| Compound | System | Theory | Remark | Result |
|---|---|---|---|---|
| β-Si₃N₄ | Mn atom occupying a Si lattice site (Mn_Si), charge 0, spin 3/2, about Cs symmetry, nucleus: Si with 4 N at 1.72 to 1.73 Å, 3.03 Å from the atom with the most spin | hybrid DFT (HSE06) | the isotropic part lacks core polarization | ²⁹Si principal hyperfine coupling constant (smallest in magnitude) -2.32 MHz; ²⁹Si A-tensor principal component of second-largest magnitude -2.81 MHz; ²⁹Si HF tensor principal value Aii (largest in magnitude) -4.70 MHz |
| the aqueous cleavage of the Si-N bond of Si(OH)3-NH2 (a cluster model of silicon nitride) by water (helped by H3PO4) | 3 further explicit waters, etchant at 1 mol/L, associative path | PBE0-D3(BJ)/SMD//B3LYP-D4 | this method missed its lab check; the change with temperature is unreliable; ωB97M-V's Si-N barriers are far below those from measured etch rates | log10 of the per-bond transition state theory rate in s⁻¹ at 80 °C in 1 M etchant 5.9; log10 of the per-bond transition state theory rate in s⁻¹ at 160 °C in 1 M etchant 7.2 |
| In-doped polar orthorhombic HfO₂ (Pca2₁) with In on 6.25% of cation sites and charge-compensating vacancies on 1.56% of O sites | 0 GPa, one Hf₃₀In₂O₆₃ quasirandom supercell, spatially uniform +P to −P switching, cross-plane oxygen motion through Pbcm | DFT (r2SCAN) | the same calculation in r2SCAN+rVV10 missed its lab check; real films switch at far lower fields | intrinsic coercive field from the maximum slope of the switching path, forward 21.0 MV/cm; backward intrinsic coercive field (maximum-slope estimate from the switching path) 19.1 MV/cm |
| (Be, W) co-doped anatase TiO₂ (1 Be_Ti + 1 W_Ti in 8 f.u.) | most stable of the configurations tested, unstressed P1 structure, axes as in ideal anatase with a ≤ b, single-domain constant-strain values at 0 K | DFT-PBEsol | the same calculation in r2SCAN+rVV10 missed its lab check; the cell is polar, so this may be a frozen ferroelectric's response | a-axis large-signal dielectric constant κ for a ±1 MV/cm field swing 46.7; induced polarization along the a axis at 1 MV/cm for the stiffer field polarity 4.04 μC/cm²; stored energy density at 1 MV/cm along a (stiffer field polarity) 2.00 J/cm³; field-induced polarization along a at 1 MV/cm (softer sense) 4.06 μC/cm²; a-axis stored energy density U at 1 MV/cm for the softer polarity 2.01 J/cm³ |
| w-AlN | Ba atom occupying an Al lattice site (Ba_Al), defect charge -1, conc. 1E20 cm-3, temp. 300 K, relaxation-time approx., w/o free-carrier scattering | r²SCAN + T-matrix and Boltzmann transport | this method missed its lab check on dopants that give free carriers; the defect's scattering is probably a little low | 50% accumulation frequency of the lattice thermal conductivity 6.6 THz; phonon mean free path (MFP) at which cumulative κ reaches 50% of the total 48 nm |
| α-Al₂O₃ | complex formed by a Si atom occupying an Al lattice site and an Al-site vacancy (Si_Al–V_Al), charge +1, spin 3/2, about C3 symmetry, nucleus: Al with 6 O at 1.80 to 2.07 Å, 1.94 Å from the atom with the most spin, mean of 3 alike | r²SCAN on HSE06 geometries | the ground state is unsure; the isotropic part lacks core polarization | ²⁷Al Fermi contact coupling A_iso -5.29 MHz; b(²⁷Al) = (A∥ − A_iso)/2 0.40 MHz |
| pristine (111) facet of Ag | ordered monolayer of the carboxylic acid C13H26O2 (R-COOH → RCOO* + ½ H2, R = dodecyl), surface density 5.56 molecules per nm², 2 in each cell | optB88-vdW on rev-vdW-DF2 geometries | not checked against measurements | ΔE_rxn per molecule (vs uncoated surface + gas, negative if favourable) -1.77 eV |
| reaction IrF6(g) + 6 AlCl3(g) + 3 H2(g) → Ir(s) + 6 AlCl2F(g) + 6 HCl(g) | - | ωB97M(2) with measured sublimation enthalpies | the same calculation in ωB97M-V missed its lab check | ΔH(298 K) of reaction -8.51 eV |